First-principles data

Crystal, Space group, Case, Functional, Remark, Result
β-silicon nitride, P63/m, "aluminum-carbon pair (Al_Si–C_Si), minimum-energy configuration at every charge state", DD-r²SCAN, not checked against measurements, Ω_rel at q = 0 -0.2 Å³
Si-terminated IrSi(011) (axes b < a < c) with 7.6 Si per nm² preadsorbed plus adsorbed atomic I, -, in-plane cell area 1.57 nm², rev-vdW-DF2, the surface itself rearranges, closest I(ads)–Si(surf) contact 2.50 angstrom
a free-standing (101) film of 8 cation layers cut from polar orthorhombic (Pca21) HfO2, -, "polar axis c, with 1 NH3 taken up on each face per 36 Å² cell", PBEsol on r²SCAN+rVV10 geometries, not checked against measurements; includes the effect of the field from its faces' net charge; the bare film is only metastable; it may have no barrier to the lower form; only metastable, adsorption energy per NH3 relative to the bare film (negative if favorable) -1.676 eV
a-GeS2, -, "reaction Ge-S + HBr → Ge-Br + H-S of one molecule with one Ge-S bond, for one 2.14 Å Ge–S bond selected for low product energy, attacked Ge coordinated by 3 S, leaving S by 2 Ge, Ge–S–Ge angle 104°", r²SCAN+rVV10, a learned potential made the glass; the molecule splits at another bond first; the attacked bond doesn't fully break, ZPE(products) − ZPE(free reactant molecule) − ZPE(empty glass) 0.08 eV
[Ru(C2H3O2)(OH)(H2O)4]⁰(aq), -, "octahedral, singlet, ligand bound by 1 carboxyl O; ligand, in any protonation state: acetate", ωB97M-V/SMD//B3LYP-D4 with no outer waters, -, highest occupied MO energy -7.289 eV; LUMO level (possibly a diffuse orbital) 0.581 eV; solvation free energy (continuum model) -183.5 kJ mol⁻¹; dipole moment 9.88 D
amorphous phase of In-Ga-Zn-O with 1:4:1 cation stoichiometry, -, "O atom (bonded to 3 Ga; 3.67 Å from the defect) at interstitial H (charge +1; as a hydroxyl; nearest metals Ga at 2.4 Å, In at 2.8 Å, Ga at 2.8 Å, Ga at 3.0 Å and In at 3.1 Å)", r²SCAN, "not checked against measurements; a learned potential made the glass; without the cell's charged background, about 0.2 eV higher per unit of positive charge; with the core hole its sign may differ", "initial-state ΔBE(O 1s) vs. the O mean in the defect-free film -0.19 eV; O 1s BE shift (initial state only, same atom, defective minus pristine) 0.17 eV"
a regular Si-O bond near the interface of Si4O5N2 on Si(001), -, "1.4 Å into the amorphous Si4O5N2 from interface 1, total charge 0, reaction: among the atoms of Si-O + HF, a step that breaks F-H and forms Si-F and O-H", r²SCAN+rVV10, one path at one site in one model; not checked against measurements, ΔE = E_final − E_initial 0.47 eV
clean Nb(110) surface after uptake of 1.1 O atoms/nm², -, "reaction 1/2 O2(g) → O(surface), surface area of 0.92 nm² per cell", r²SCAN+rVV10, this method missed its lab check, mean ΔE_rxn from zero up to this coverage -5.16 eV